Simulation summary

Q: What does ωB97M-V/SMD//B3LYP-D4 give for the first transition state for breaking the Si-N bond between SiF3 and N(SiH3)2 in a SiN cluster model by F⁻ in aqueous solution (no further explicit waters, etchant at 1 mol/L, associative path; at this point: Si-F forms)?
A: The Si–N(leaving group) Wiberg bond index is 0.80, the IAO charge on the central Si atom is 2.06 e, the partial charge on the leaving nitrogen from intrinsic atomic orbital analysis is -1.36 e and the Si-F Wiberg bond order (forming bond) is 0.07.

Q: What does r2SCAN give for the Al-N pair (Al on Rh's site and interstitial N) in Rh (Fm-3m) (108-site supercell) (remark: not checked against measurements)?
A: The binding energy (most stable structure identified, positive for attraction and negative for repulsion) is 0.117 eV.

Q: What does ωB97M-V/SMD//B3LYP-D4 give for aqueous Mo-O scission with HF2⁻ as the etching species (MoO2(OH)-OMoO2OH cluster for MoO3) (3 extra explicit H2O, [etchant] = 1 M, incoming ligand coordinates to the metal first) (remark: this method missed its lab check; includes the metal's uptake of water; the metal may hold too few waters; forms with a further bridge, which can be much lower, were left out)?
A: The electronic energy of the reactant complex relative to the isolated reactants is -97.6 kJ mol⁻¹, the ΔE_elec of Int1 (incoming non-aqua ligand coordinated to the metal, bond not yet cleaved) relative to infinitely separated reactants is -120.4 kJ mol⁻¹ and the electronic energy of the molybdenum–oxygen bond cleavage transition state (TS3) referenced to the infinitely separated reactants is -102.6 kJ mol⁻¹.

Task: estimate the HSE06 result for Al on Hf's site next to Ta on Hf's site in HfZrO4 (Pc) (an ordered alloy, in its lowest form at each charge) (remark: the supercell may bias an open shell's anisotropy; not checked against measurements).
Answer: thermodynamic transition level ε(0/-1) relative to the valence band maximum at a hydrostatic volumetric strain of -1.5% 5.019 eV, thermodynamic transition level ε(0/-1) relative to the valence band maximum at a hydrostatic volumetric strain of +1.5% 4.921 eV, Fermi level above E_V at which the stable charge state changes between 0 and -1, with +2% biaxial strain in the (001) plane 4.920 eV, thermodynamic transition level ε(0/-1) relative to the valence band maximum, uniaxial stress along [100] giving -1% strain 4.935 eV and thermodynamic transition level ε(0/-1) relative to the valence band maximum, uniaxial stress along [100] giving +1% strain 4.996 eV

Task: estimate the r2SCAN+rVV10 result for the etch step *Zr + *OH + HF(g) + H2O(g) → *Zr-F + H2O(g) + H2O(g) (HF turning OH into H2O, with H2O as the proton's relay) on hydroxyl-covered monoclinic ZrO2(001) bearing 7.5 μ-OH per nm² (1.07 nm² slab model).
Answer: O···Zr distance in the TS, longer of the two bonds that break 2.31 angstrom and lower bound on the magnitude of the TS imaginary frequency 452 cm^-1

Task: estimate the r2SCAN molecular dynamics result for the recoil ejection of HfCl from the surface of initially bare amorphous HfO2, then with 0.8 HCl per nm² added (single-trajectory MD, 25.37 eV recoil of the whole HfCl group along the outward surface normal, 5 Hf-O bonds to the surface, Hf 2.21 Å below the highest atom, 1.19 nm² cell, 0 K, departing fragment including ligands taken along by the kicked atoms and excluding any that broke off) (remark: may be off, as the trajectory didn't conserve energy well; a learned potential made the glass).
Answer: maximum force holding the departing fragment back 7.70 eV/Å and height gained by the departing fragment at the maximum pull-back force 1.58 angstrom

Q: What does ωB97M-V/C-PCM//B3LYP-D4 with no outer waters give for the aqueous half-reaction [WOF5(OH)]²⁻ + H⁺ + e⁻ ⇌ [WOF5]²⁻ + H2O (remark: the same calculation in ωB97M-V/SMD missed its lab check)?
A: The standard electrode potential vs SHE is 0.45 V.

Task: estimate the PBEsol with a finer k-mesh on r2SCAN+rVV10 geometries result for a shorted capacitor of tetragonal (P4mm) PbTiO3 (001) between Co-ended CoAl(001) electrodes (16 cation planes thick, ending in TiO2 below and PbO above, CsCl-type CoAl strained to fit the film, abrupt single-domain model) (remark: not checked against measurements).
Answer: up-polarity energy with respect to down polarity 0.36 J m-2

Q: What does HSE06 on r2SCAN+rVV10 geometries give for O-deficient antipolar orthorhombic (Pbca) HfO2 with 3.12% of the O sites vacant, uncompensated (epitaxially constrained to the polar phase's +2% biaxially strained (111) plane, in its own most stable orientation, Hf32O62 cell) (remark: not checked against measurements)?
A: The calculated bandgap (counting any defect levels) is 2.14 eV.

Task: estimate the rev-vdW-DF2//r2SCAN+rVV10 result for the removal of one surface atom as YF3(g) on fluorinated bixbyite Y2O3(111), with 3.1 bridging F per nm², after adsorbing 1.0 HF per nm² (1.94 nm² cell) (remark: not checked against measurements; an upper bound).
Answer: minimum removal energy over the sites sampled, any ligands coming from the surface 7.66 eV

Q: What does HSE06 (partly with r2SCAN force constants) + T-matrix and Boltzmann transport give for a S-for-O substitution in monoclinic gallium(III) oxide (O site of threefold coordination with two octahedrally coordinated Ga neighbors, +2 charge state, S displaced off the site, without scattering by free carriers, defect density 1×10^20 cm^-3) (remark: the same calculation in r2SCAN missed its lab check on dopants that give free carriers; the defect's scattering is probably a little low; the longest shear waves are probably too slow)?
A: The mean phonon-defect scattering rate τ⁻¹ at a frequency of 1 THz is 0.88 ns⁻¹.

Q: What does LAK with a full core hole on r2SCAN geometries give for an O atom (neighbours Zn at 1.96 Å (which has 4 O), In at 2.15 Å (5 O), In at 2.27 Å (6 O), In at 2.33 Å (6 O); 2.14 Å from the defect) at an O vacancy (charge +2; the missing O was bonded to 2 In and 2 Zn; nearest metals Zn at 2.2 Å, In at 2.3 Å, In at 2.5 Å, Zn at 2.5 Å and In at 3.4 Å) in amorphous In-Ga-Zn-O (In:Ga:Zn = 10:1:1) (remark: such values missed their lab check; a learned potential made the glass)?
A: The O K-edge XAS onset shift vs. the same atom in the defect-free structure is -0.27 eV and the O K-edge NEXAFS centroid shift referenced to the same atom without the defect is -0.51 eV.

Q: What does RPBE give for an In dangling bond (back-bonded to two As and one O) near the HfO2/In-terminated InAs(001) interface (0.3 Å into the InAs from interface 1, the upper cation-terminated (001) face of InAs against HfO2, total charge 0, reaction: In• + H2 → In-H + H) (remark: one path at one site in one model; an end point may not be fully relaxed; not checked against measurements)?
A: The energy of the separated products relative to the separated reactants is 2.30 eV.

Q: What does r2SCAN molecular dynamics give for the Si recoil in silicon carbide (P63mc) (4H, one of the inequivalent sites, 4 bonds to C, 192-atom cell, T = 0 K, recoil ~3° off [0001], 3° off the vector to a bonded neighbor, impact parameter b = 0.1 Å for C lying 1.9 Å ahead, E_PKA = 61.6 eV, single run)?
A: The potential energy relative to the perfect crystal at 3.29 fs is 11.32 eV, the potential energy relative to the perfect crystal at 4.99 fs is 23.23 eV, the potential energy relative to the perfect crystal at 7.29 fs is 15.61 eV, the potential energy relative to the perfect crystal at 10.86 fs is 17.99 eV, the potential energy relative to the perfect crystal at 16.66 fs is 24.97 eV and the potential energy relative to the perfect crystal at 24.48 fs is 26.82 eV.

Task: estimate the r2SCAN result for diffusion of the Ta vacancy along the (0001) twin boundary in WC-type TaN (remark: not checked against measurements).
Answer: activation energy for migration along [11-20] 3.79 eV, activation energy for migration along [-1100] 3.79 eV, excess migration barrier over bulk for the easiest direction 1.73 eV and migration barrier in the easiest direction minus the bulk's, plus the segregation energy 0.73 eV

Task: estimate the r2SCAN+rVV10//rev-vdW-DF2 result for solid AlCe(OtBu)7 (molecular crystal, space group R3, 1 formula unit per primitive cell) (remark: the same calculation in rev-vdW-DF2 missed its lab check on differences between like compounds; melting and decomposition are ignored).
Answer: log₁₀[p_vap(25 °C)/Pa] -8.2, log₁₀[p_vap(175 °C)/Pa] 0.6, log₁₀[p_vap(225 °C)/Pa] 2.4, log₁₀[p_vap(275 °C)/Pa] 3.8 and temperature for a sublimation pressure of 1 Torr 490 K